Relaxed structures from a DFT study of Tc on Ga's site in GaP (F-43m)

They can include metastable forms and reference structures, such as a clean host or a free molecule. Learned potentials proposed many of the starting structures, and made any amorphous part.

A periodic cell (Ga127P128Tc, charge +1, net moment 1 μB), relaxed in r2SCAN:
256
Lattice="-10.9039 10.9039 10.9039 10.9039 -10.9039 10.9039 10.9039 10.9039 -10.9039" pbc="T T T"
Ga 10.883 8.169 -8.169
Ga 8.169 10.874 -8.17
P 6.811 6.814 -6.812
P 9.541 9.539 -6.805
P 6.825 12.271 -6.826
Ga 10.897 5.451 -5.453
Ga 16.351 5.454 -5.454
Ga 13.623 8.178 -5.45
Ga 5.456 10.898 -5.457
Ga 5.448 5.45 -5.449
Ga 8.17 8.172 -5.444
P 6.811 4.087 -4.087
P 12.265 4.091 -4.092
P 4.087 6.814 -4.088
P 9.539 6.814 -4.087
P 6.813 9.541 -4.087
P 12.265 9.54 -4.086
P 4.094 12.266 -4.095
Ga 5.452 2.725 -2.721
Ga 10.902 2.727 -2.727
Ga 16.347 2.731 -2.732
Ga 8.175 5.45 -2.723
Ga 2.722 5.457 -2.723
Ga 13.626 5.454 -2.728
Ga 5.448 8.177 -2.723
Ga 10.901 8.176 -2.723
Ga 2.728 10.903 -2.729
Ga 8.177 10.904 -2.723
Ga 5.454 13.627 -2.728
Ga 2.732 16.348 -2.732
P 6.817 1.363 -1.362
P 12.264 1.363 -1.363
P 17.709 1.364 -1.362
P 4.082 4.087 -1.364
P 9.54 4.089 -1.363
P 14.99 4.09 -1.364
P 1.361 6.819 -1.362
P 6.811 6.812 -1.363
P 12.266 6.814 -1.362
P 4.088 9.542 -1.363
P 9.539 9.54 -1.362
P 1.364 12.265 -1.364
P 6.814 12.267 -1.362
P 4.089 14.989 -1.364
P 1.364 17.71 -1.364
P 1.322 1.336 -1.322
Tc -0.001 0 0
Ga 5.461 0 0
Ga 10.902 0 0
Ga 16.344 0 0
Ga 2.734 2.735 0.021
Ga 8.18 2.727 0.002
Ga 13.625 2.727 -0.001
Ga -0.001 5.461 0
Ga 5.45 5.452 0.006
Ga 10.903 5.452 0
Ga 2.726 8.181 0.002
Ga 8.175 8.176 0.001
Ga -0.001 10.904 0
Ga 5.451 10.904 0
Ga 2.726 13.626 -0.001
Ga -0.001 16.347 0.001
Ga 5.45 16.355 -0.005
P -1.323 1.336 1.323
P 1.322 20.472 1.324
P 6.816 -1.364 1.363
P 12.265 -1.364 1.365
P 17.709 -1.365 1.363
P 4.097 1.365 1.363
P 9.541 1.364 1.364
P 14.988 1.364 1.363
P 1.364 4.098 1.365
P 6.816 4.09 1.364
P 12.265 4.089 1.363
P -1.363 6.819 1.362
P 4.09 6.818 1.365
P 9.54 6.814 1.363
P 1.364 9.542 1.365
P 6.814 9.541 1.363
P -1.366 12.265 1.366
P 4.088 12.266 1.363
P 1.361 14.988 1.363
P -1.366 17.71 1.365
P 4.082 17.72 1.364
Ga 10.902 -2.727 2.728
Ga 16.347 -2.731 2.733
Ga 2.733 0.03 2.735
Ga 8.18 0.001 2.727
Ga 13.626 0 2.726
Ga 0.02 2.735 2.735
Ga 5.459 2.732 2.733
Ga 10.903 2.727 2.728
Ga 16.353 2.726 2.721
Ga 13.631 5.449 2.723
Ga -2.724 5.457 2.723
Ga 2.732 5.46 2.733
Ga 8.179 5.454 2.728
Ga 0.001 8.181 2.727
Ga 5.455 8.18 2.729
Ga 10.904 8.176 2.723
Ga -2.73 10.902 2.729
Ga 2.728 10.905 2.73
Ga 8.177 10.904 2.723
Ga -0.003 13.626 2.727
Ga 5.449 13.63 2.724
Ga -2.734 16.348 2.734
Ga 2.722 16.35 2.724
P 6.811 -4.088 4.088
P 12.265 -4.091 4.093
P 4.077 -1.367 4.079
P 9.54 -1.363 4.09
P 14.989 -1.363 4.09
P 1.361 1.365 4.099
P 6.816 1.363 4.09
P 12.265 1.363 4.089
P -1.365 4.087 4.083
P 4.091 4.091 4.092
P 9.54 4.091 4.093
P 14.994 4.087 4.087
P -4.089 6.814 4.088
P 1.364 6.818 4.091
P 6.816 6.816 4.093
P 12.267 6.813 4.087
P -1.364 9.541 4.089
P 4.094 9.541 4.095
P 9.541 9.54 4.086
P -4.096 12.266 4.095
P 1.362 12.266 4.09
P 6.814 12.267 4.087
P -1.366 14.989 4.091
P 4.087 14.993 4.088
P 1.362 17.72 4.084
Ga 8.174 -2.723 5.449
Ga 5.446 0.006 5.448
Ga 13.631 2.723 5.449
Ga -5.45 5.449 5.449
Ga -2.725 8.177 5.45
Ga 2.723 13.63 5.45
Ga 10.896 -5.451 5.453
Ga 13.626 -2.726 5.455
Ga -0.001 0 5.463
Ga 10.902 0 5.452
Ga -2.722 2.726 5.453
Ga 2.731 2.732 5.46
Ga 8.179 2.727 5.455
Ga 0.005 5.453 5.451
Ga 5.454 5.454 5.456
Ga 10.909 5.451 5.454
Ga 2.728 8.18 5.456
Ga 8.183 8.178 5.451
Ga -5.458 10.898 5.457
Ga -0.001 10.903 5.453
Ga 5.456 10.909 5.457
Ga -2.73 13.627 5.456
P 6.812 -6.814 6.813
P 12.266 -6.816 6.821
P 4.085 -4.087 6.812
P 9.538 -4.085 6.814
P 6.808 -1.362 6.81
P 12.266 -1.362 6.815
P -1.364 1.364 6.818
P 4.088 1.364 6.818
P 9.54 1.363 6.815
P -4.088 4.087 6.812
P 1.363 4.091 6.817
P 6.815 4.09 6.817
P 12.268 4.086 6.814
P -6.814 6.813 6.813
P -1.364 6.813 6.812
P 4.091 6.817 6.818
P 9.539 6.816 6.821
P -4.088 9.541 6.814
P 1.361 9.54 6.816
P 6.825 9.537 6.827
P 12.265 9.539 6.806
P -6.827 12.271 6.826
P -1.364 12.266 6.815
P 4.086 12.266 6.815
Ga 10.883 -8.169 8.17
Ga 8.17 -5.444 8.171
Ga 5.447 -2.723 8.176
Ga 10.901 -2.722 8.178
Ga 2.725 0.001 8.181
Ga 8.174 0.001 8.175
Ga 0 2.728 8.181
Ga 5.453 2.727 8.181
Ga 10.904 2.723 8.178
Ga -2.725 5.45 8.176
Ga 8.18 5.447 8.182
Ga 2.727 5.455 8.181
Ga -5.445 8.172 8.172
Ga 0 8.176 8.177
Ga 5.45 8.178 8.184
Ga 10.923 8.169 8.17
Ga -8.172 10.874 8.171
Ga -2.725 10.903 8.178
Ga 2.722 10.904 8.178
Ga 8.17 10.934 8.171
P 9.538 -6.806 9.539
P 6.812 -4.086 9.54
P 4.087 -1.363 9.542
P 9.538 -1.361 9.539
P 1.363 1.364 9.542
P 6.813 1.362 9.542
P -1.364 4.09 9.542
P 4.091 4.092 9.542
P 9.54 4.085 9.542
P -4.089 6.813 9.54
P 1.361 6.815 9.542
P 6.819 6.816 9.541
P -6.807 9.539 9.542
P -1.364 9.54 9.54
P 4.085 9.54 9.542
P 9.58 9.568 9.581
Ga 8.169 -8.169 10.883
Ga 5.452 -5.452 10.898
Ga 2.726 -2.727 10.903
Ga 8.176 -2.723 10.903
Ga -0.001 0 10.904
Ga 5.45 0 10.904
Ga -2.728 2.728 10.903
Ga 2.726 2.728 10.905
Ga 8.176 2.722 10.906
Ga -0.001 5.452 10.905
Ga 5.452 5.451 10.911
Ga -8.17 8.169 10.884
Ga -2.725 8.177 10.903
Ga 2.722 8.177 10.906
Ga 8.169 8.169 10.925
P 6.82 -6.817 12.268
P 4.091 -4.091 12.267
P 1.362 -1.364 12.266
P 6.813 -1.362 12.267
P -1.365 1.364 12.266
P 4.087 1.363 12.267
P -4.093 4.091 12.267
P 1.362 4.09 12.267
P 6.813 4.086 12.269
P -1.364 6.815 12.267
P 4.086 6.814 12.268
Ga 5.453 -2.727 13.628
Ga 2.725 0 13.627
Ga -0.003 2.727 13.627
Ga 5.447 2.723 13.633
Ga 2.722 5.45 13.633
Ga -2.729 5.454 13.628
Ga -5.452 8.178 13.625
P 4.088 -1.363 14.991
P 1.361 1.364 14.99
P -1.365 4.09 14.991
P 4.086 4.087 14.996
Ga 2.731 -2.732 16.348
Ga -0.001 0 16.346
Ga -2.733 2.732 16.348
Ga 2.719 2.726 16.355
P -1.363 1.364 17.71

A periodic cell (Ga127P128Tc), relaxed in r2SCAN:
256
Lattice="-10.9039 10.9039 10.9039 10.9039 -10.9039 10.9039 10.9039 10.9039 -10.9039" pbc="T T T"
Ga 10.898 8.183 -8.183
Ga 8.182 10.899 -8.183
P 6.813 6.815 -6.814
P 12.265 6.82 -6.819
P 9.539 9.54 -6.812
P 6.819 12.266 -6.819
Ga 5.45 5.452 -5.451
Ga 10.901 5.455 -5.454
Ga 8.176 8.177 -5.451
Ga 5.453 10.902 -5.454
P 6.812 4.088 -4.087
P 12.265 4.091 -4.091
P 4.087 6.813 -4.088
P 9.539 6.815 -4.088
P 6.813 9.54 -4.088
P 4.09 12.266 -4.091
Ga 5.45 2.725 -2.724
Ga 10.903 2.727 -2.726
Ga 16.354 2.727 -2.726
Ga 2.723 5.451 -2.724
Ga 8.176 5.451 -2.725
Ga 13.628 5.453 -2.726
Ga 5.45 8.177 -2.725
Ga 10.903 8.178 -2.726
Ga 2.726 10.904 -2.726
Ga 8.177 10.904 -2.726
Ga 5.452 13.629 -2.726
Ga 2.725 16.355 -2.726
P 6.814 1.363 -1.362
P 12.266 1.364 -1.363
P 17.715 1.364 -1.364
P 4.083 4.084 -1.362
P 9.54 4.089 -1.362
P 14.991 4.089 -1.363
P 1.361 6.815 -1.362
P 6.812 6.813 -1.362
P 12.266 6.815 -1.362
P 4.088 9.541 -1.362
P 9.539 9.54 -1.362
P 1.362 12.267 -1.363
P 6.814 12.267 -1.362
P 4.088 14.992 -1.363
P 1.363 17.717 -1.364
P 1.322 1.323 -1.323
Tc -0.001 0 0
Ga 5.45 0 0.001
Ga 10.903 0 0.001
Ga 16.356 0 0
Ga 2.719 2.721 0.005
Ga 8.177 2.726 0.001
Ga 13.629 2.726 0
Ga 5.448 5.449 0.002
Ga -0.001 5.451 0.001
Ga 10.903 5.452 0.001
Ga 2.725 8.178 0.001
Ga 8.176 8.177 0.001
Ga -0.001 10.904 0.001
Ga 5.451 10.904 0.001
Ga 2.725 13.63 0
Ga -0.001 16.357 0
P 1.322 -1.324 1.324
P -1.325 1.323 1.324
P 6.814 -1.363 1.363
P 12.266 -1.364 1.364
P 17.715 -1.364 1.364
P 4.09 1.364 1.364
P 9.54 1.364 1.364
P 14.992 1.363 1.363
P 1.363 4.091 1.364
P 6.814 4.089 1.364
P 12.266 4.089 1.363
P -1.364 6.815 1.363
P 4.088 6.816 1.364
P 9.54 6.815 1.363
P 1.362 9.541 1.364
P 6.814 9.541 1.363
P -1.365 12.267 1.364
P 4.088 12.267 1.363
P 1.361 14.993 1.363
P -1.365 17.717 1.364
Ga 5.45 -2.725 2.725
Ga 10.903 -2.727 2.727
Ga 16.354 -2.726 2.727
Ga 2.719 0.005 2.721
Ga 8.177 0 2.727
Ga 13.629 0 2.727
Ga 0.004 2.721 2.721
Ga 5.451 2.726 2.727
Ga 10.903 2.727 2.728
Ga 16.356 2.725 2.725
Ga -2.726 5.451 2.725
Ga 2.725 5.452 2.727
Ga 8.177 5.453 2.727
Ga 13.63 5.451 2.726
Ga -0.001 8.178 2.727
Ga 5.452 8.178 2.727
Ga 10.903 8.178 2.727
Ga -2.728 10.904 2.728
Ga 2.726 10.904 2.728
Ga 8.177 10.904 2.727
Ga -0.001 13.63 2.727
Ga 5.45 13.631 2.726
Ga -2.728 16.355 2.727
Ga 2.723 16.357 2.725
P 6.812 -4.088 4.089
P 12.265 -4.091 4.092
P 4.083 -1.362 4.085
P 9.54 -1.363 4.089
P 14.991 -1.364 4.09
P 1.363 1.364 4.091
P 6.814 1.364 4.09
P 12.266 1.363 4.089
P -1.364 4.084 4.085
P 4.088 4.089 4.09
P 9.54 4.091 4.092
P 14.993 4.088 4.089
P -4.089 6.813 4.089
P 1.363 6.816 4.09
P 6.815 6.816 4.091
P 12.267 6.815 4.089
P -1.364 9.541 4.089
P 4.09 9.541 4.092
P 9.54 9.541 4.089
P -4.092 12.266 4.092
P 1.362 12.267 4.089
P 6.813 12.268 4.089
P -1.365 14.992 4.09
P 4.087 14.994 4.088
Ga 5.448 0.002 5.45
Ga 0.001 5.449 5.45
Ga 5.45 -5.452 5.452
Ga 10.901 -5.455 5.455
Ga 2.723 -2.725 5.451
Ga 8.176 -2.725 5.451
Ga 13.628 -2.727 5.454
Ga -0.001 0 5.451
Ga 10.903 0 5.452
Ga -2.726 2.725 5.451
Ga 2.725 2.726 5.453
Ga 8.177 2.727 5.454
Ga 13.629 2.726 5.451
Ga -5.453 5.452 5.452
Ga 5.451 5.452 5.453
Ga 10.905 5.455 5.455
Ga -2.727 8.177 5.451
Ga 2.726 8.178 5.454
Ga 8.178 8.179 5.453
Ga -5.456 10.902 5.455
Ga -0.001 10.904 5.453
Ga 5.453 10.906 5.455
Ga -2.728 13.629 5.454
Ga 2.724 13.631 5.451
P 6.813 -6.815 6.815
P 12.265 -6.82 6.82
P 4.087 -4.088 6.814
P 9.539 -4.088 6.815
P 1.361 -1.363 6.815
P 6.812 -1.363 6.813
P 12.266 -1.363 6.816
P -1.364 1.363 6.815
P 4.088 1.364 6.816
P 9.54 1.363 6.816
P -4.089 4.088 6.814
P 1.363 4.089 6.816
P 6.815 4.091 6.816
P 12.267 4.088 6.815
P -6.816 6.815 6.815
P -1.364 6.813 6.813
P 4.089 6.816 6.816
P 9.54 6.82 6.82
P -4.089 9.54 6.815
P 1.362 9.541 6.816
P 6.819 9.541 6.82
P -6.821 12.266 6.82
P -1.364 12.267 6.816
P 4.087 12.268 6.815
Ga 10.898 -8.183 8.184
Ga 8.176 -5.451 8.178
Ga 5.45 -2.725 8.178
Ga 10.903 -2.726 8.178
Ga 2.725 0 8.178
Ga 8.176 0 8.177
Ga -0.001 2.726 8.178
Ga 5.452 2.727 8.179
Ga 10.903 2.726 8.178
Ga -2.727 5.451 8.178
Ga 2.726 5.453 8.179
Ga 8.178 5.453 8.18
Ga -5.453 8.177 8.178
Ga -0.001 8.177 8.177
Ga 5.452 8.179 8.18
Ga 10.908 8.183 8.184
Ga -8.185 10.899 8.184
Ga -2.727 10.904 8.178
Ga 2.725 10.904 8.178
Ga 8.182 10.909 8.184
P 9.539 -6.813 9.54
P 6.813 -4.088 9.541
P 4.088 -1.363 9.541
P 9.539 -1.363 9.541
P 1.362 1.364 9.541
P 6.814 1.363 9.542
P -1.364 4.089 9.541
P 4.09 4.091 9.542
P 9.54 4.089 9.542
P -4.09 6.815 9.541
P 1.362 6.815 9.542
P 6.818 6.82 9.542
P -6.814 9.54 9.54
P -1.364 9.54 9.541
P 4.088 9.541 9.542
P 9.579 9.58 9.581
Ga 8.182 -8.183 10.899
Ga 5.453 -5.454 10.903
Ga 2.726 -2.727 10.904
Ga 8.177 -2.726 10.904
Ga -0.001 0 10.904
Ga 5.451 0 10.904
Ga -2.728 2.727 10.904
Ga 2.726 2.727 10.905
Ga 8.177 2.726 10.904
Ga -5.456 5.455 10.902
Ga -0.001 5.452 10.904
Ga 5.453 5.454 10.906
Ga -8.184 8.183 10.899
Ga -2.727 8.178 10.904
Ga 2.725 8.178 10.904
Ga 8.182 8.183 10.909
P 6.819 -6.82 12.267
P 4.09 -4.091 12.267
P 1.362 -1.364 12.267
P 6.814 -1.363 12.267
P -1.365 1.364 12.267
P 4.088 1.363 12.267
P -4.092 4.091 12.267
P 1.362 4.089 12.267
P 6.813 4.088 12.268
P -6.821 6.82 12.267
P -1.364 6.815 12.267
P 4.087 6.815 12.268
Ga 5.452 -2.727 13.63
Ga 2.725 0 13.631
Ga -0.001 2.726 13.631
Ga 5.45 2.726 13.631
Ga -2.728 5.453 13.63
Ga 2.724 5.451 13.631
P 4.088 -1.364 14.993
P 1.361 1.363 14.993
P -1.365 4.089 14.993
P 4.087 4.088 14.995
Ga 2.725 -2.726 16.356
Ga -0.001 0 16.357
Ga -2.728 2.727 16.356
Ga 2.723 2.725 16.357
P 1.363 -1.364 17.717
P -1.365 1.364 17.717

A periodic cell (Ga127P128Tc, charge -1, net moment 1 μB), relaxed in r2SCAN:
256
Lattice="-10.9039 10.9039 10.9039 10.9039 -10.9039 10.9039 10.9039 10.9039 -10.9039" pbc="T T T"
P 12.168 9.589 -9.588
P 9.584 12.167 -9.585
Ga 10.912 8.186 -8.185
Ga 8.181 10.913 -8.182
P 6.816 6.817 -6.816
P 12.265 6.808 -6.808
P 9.536 9.537 -6.817
P 6.805 12.267 -6.806
Ga 5.455 5.456 -5.455
Ga 8.181 8.182 -5.455
Ga 13.629 8.175 -5.455
Ga 10.9 10.901 -5.463
Ga 8.174 13.629 -5.455
Ga 10.908 5.449 -5.449
Ga 5.447 10.908 -5.447
P 6.82 4.092 -4.092
P 12.267 4.084 -4.084
P 4.091 6.82 -4.092
P 9.542 6.815 -4.089
P 6.814 9.543 -4.088
P 4.082 12.268 -4.083
Ga 5.454 2.731 -2.731
Ga 10.904 2.723 -2.723
Ga 16.363 2.719 -2.719
Ga 2.73 5.454 -2.731
Ga 8.181 5.454 -2.727
Ga 13.632 5.45 -2.724
Ga 5.454 8.181 -2.727
Ga 10.906 8.179 -2.728
Ga 2.722 10.905 -2.722
Ga 8.178 10.906 -2.728
Ga 5.449 13.632 -2.724
Ga 2.718 16.364 -2.719
P 1.402 1.398 -1.4
P 6.812 1.364 -1.363
P 12.268 1.361 -1.361
P 17.723 1.361 -1.361
P 4.108 4.108 -1.368
P 9.54 4.088 -1.361
P 14.994 4.087 -1.362
P 1.363 6.812 -1.363
P 6.823 6.823 -1.363
P 12.267 6.815 -1.362
P 4.087 9.541 -1.361
P 9.543 9.544 -1.364
P 1.36 12.268 -1.361
P 6.814 12.267 -1.362
P 4.086 14.995 -1.362
P 1.361 17.725 -1.361
Tc 0.056 0.059 -0.058
Ga 5.441 0.002 -0.002
Ga 10.902 0 0
Ga 16.366 -0.003 0.003
Ga 2.739 2.738 -0.017
Ga 8.174 2.726 0
Ga 13.632 2.725 0.003
Ga 19.111 2.69 0.018
Ga 0.002 5.44 -0.002
Ga 16.363 5.442 0.003
Ga 5.462 5.462 -0.002
Ga 10.903 5.452 0.001
Ga 2.725 8.174 0
Ga 8.182 8.183 0.001
Ga 0 10.903 0
Ga 5.451 10.904 0.002
Ga 2.724 13.633 0.003
Ga -0.003 16.368 0.003
Ga 2.691 19.114 0.018
P 6.809 -1.362 1.362
P 12.267 -1.36 1.361
P 17.719 -1.367 1.368
P 4.08 1.363 1.36
P 9.539 1.364 1.364
P 14.995 1.363 1.363
P 1.363 4.079 1.359
P 6.813 4.09 1.365
P 12.266 4.089 1.365
P 17.729 4.076 1.361
P -1.362 6.809 1.362
P 4.089 6.814 1.365
P 9.541 6.816 1.365
P 14.995 6.81 1.363
P 1.363 9.539 1.364
P 6.815 9.541 1.365
P -1.361 12.268 1.36
P 4.088 12.267 1.365
P 1.362 14.997 1.363
P -1.368 17.721 1.367
P 4.075 17.73 1.361
Ga 5.444 -2.725 2.726
Ga 10.903 -2.721 2.722
Ga 16.358 -2.722 2.722
Ga 2.691 -0.018 2.695
Ga 8.173 -0.001 2.725
Ga 13.632 0.002 2.726
Ga -0.019 2.69 2.695
Ga 5.442 2.719 2.72
Ga 10.902 2.728 2.729
Ga 16.358 2.726 2.73
Ga -2.726 5.444 2.726
Ga 2.719 5.442 2.72
Ga 8.176 5.452 2.728
Ga 13.628 5.453 2.73
Ga -0.002 8.173 2.725
Ga 5.451 8.177 2.728
Ga 10.902 8.179 2.731
Ga -2.721 10.903 2.721
Ga 2.727 10.902 2.729
Ga 8.178 10.903 2.731
Ga 0.002 13.633 2.725
Ga 5.452 13.629 2.73
Ga -2.722 16.359 2.722
Ga 2.725 16.36 2.73
P 6.811 -4.088 4.088
P 12.267 -4.081 4.081
P 4.075 -1.361 4.078
P 9.538 -1.363 4.089
P 14.992 -1.361 4.09
P 1.361 1.361 4.084
P 6.811 1.363 4.088
P 12.266 1.364 4.09
P -1.361 4.075 4.078
P 4.086 4.086 4.087
P 9.541 4.092 4.094
P 14.992 4.09 4.09
P -4.089 6.812 4.088
P 1.362 6.811 4.087
P 6.815 6.816 4.092
P 12.266 6.817 4.093
P -1.363 9.539 4.088
P 4.091 9.541 4.094
P 9.542 9.542 4.095
P -4.081 12.268 4.08
P 1.363 12.267 4.09
P 6.816 12.267 4.093
P -1.362 14.993 4.089
P 4.089 14.993 4.09
Ga 10.906 -5.442 5.443
Ga 5.442 -0.003 5.444
Ga 2.719 2.719 5.444
Ga -0.004 5.442 5.444
Ga 5.448 5.449 5.45
Ga -5.442 10.906 5.441
Ga -2.723 13.631 5.45
Ga 5.454 -5.455 5.455
Ga 8.175 -2.727 5.453
Ga 13.63 -2.723 5.45
Ga 10.902 0 5.452
Ga 8.174 2.725 5.451
Ga 13.627 2.729 5.454
Ga -5.456 5.454 5.455
Ga 10.9 5.46 5.462
Ga -2.728 8.176 5.453
Ga 2.724 8.174 5.451
Ga 8.178 8.179 5.46
Ga -0.001 10.903 5.452
Ga 5.459 10.901 5.462
Ga 2.728 13.628 5.454
P 6.816 -6.818 6.818
P 12.272 -6.797 6.797
P 4.089 -4.09 6.815
P 9.538 -4.091 6.815
P 1.362 -1.363 6.812
P 6.81 -1.363 6.812
P 12.265 -1.363 6.816
P -1.364 1.363 6.812
P 4.086 1.362 6.813
P 9.539 1.363 6.816
P -4.09 4.09 6.816
P 1.362 4.087 6.813
P 6.814 4.089 6.815
P 12.266 4.092 6.817
P -6.818 6.817 6.818
P -1.363 6.81 6.812
P 4.088 6.814 6.814
P 9.543 6.826 6.829
P -4.09 9.539 6.814
P 1.362 9.54 6.815
P 6.825 9.543 6.828
P -6.795 12.272 6.795
P -1.364 12.266 6.816
P 4.09 12.266 6.817
Ga 10.921 -8.167 8.167
Ga 8.184 -5.462 8.185
Ga 5.453 -2.73 8.179
Ga 10.903 -2.73 8.178
Ga 2.724 -0.003 8.175
Ga 8.175 -0.002 8.177
Ga -0.003 2.725 8.175
Ga 5.449 2.724 8.176
Ga 10.901 2.729 8.18
Ga 2.724 5.45 8.176
Ga -2.73 5.453 8.179
Ga 8.174 5.456 8.179
Ga -5.462 8.184 8.185
Ga -0.002 8.176 8.176
Ga 5.454 8.174 8.179
Ga 10.885 8.21 8.214
Ga -8.164 10.921 8.165
Ga -2.73 10.904 8.178
Ga 2.728 10.901 8.179
Ga 8.207 10.886 8.213
P 9.544 -6.825 9.541
P 6.816 -4.093 9.541
P 4.088 -1.364 9.541
P 9.539 -1.365 9.541
P 1.361 1.361 9.54
P 6.814 1.363 9.541
P -1.365 4.089 9.541
P 4.083 4.084 9.54
P 9.54 4.093 9.542
P -4.093 6.817 9.541
P 1.362 6.814 9.541
P 6.806 6.807 9.542
P -6.824 9.545 9.541
P -1.365 9.54 9.541
P 4.091 9.541 9.541
P 9.585 9.587 9.64
Ga 2.727 -2.728 10.906
Ga 8.178 -2.731 10.905
Ga 0 0 10.905
Ga 5.451 -0.001 10.904
Ga -2.729 2.728 10.906
Ga 2.722 2.723 10.903
Ga 8.178 2.729 10.902
Ga 5.448 5.448 10.9
Ga -5.462 5.46 10.907
Ga -0.002 5.452 10.904
Ga -2.731 8.179 10.905
Ga 2.728 8.179 10.902
Ga 8.182 8.184 10.895
P 1.363 -1.364 12.269
P 6.815 -1.365 12.267
P -1.365 1.363 12.269
P 4.088 1.362 12.267
P -4.094 4.092 12.267
P 1.361 4.088 12.267
P 6.814 4.089 12.265
P -1.366 6.816 12.267
P 4.088 6.815 12.265
Ga 5.451 -2.728 13.631
Ga 2.726 0 13.634
Ga -0.001 2.726 13.634
Ga 5.454 2.727 13.626
Ga -2.728 5.451 13.632
Ga 2.726 5.454 13.627
P 4.089 -1.365 14.994
P 1.363 1.363 14.995
P -1.366 4.089 14.995
P 4.092 4.092 14.988
Ga 2.719 -2.719 16.366
Ga 0.002 0.002 16.368
Ga -2.72 2.719 16.366
Ga 2.731 2.731 16.353
P 1.363 -1.359 17.728
P -1.36 1.363 17.729
